Simulation summary

LDA run on GeSi7 (R3m), neutral Si vacancy (site 4 of 7), 32-atom cell finished: calculated energy of the lowest unoccupied state relative to the highest occupied state = 0.000 eV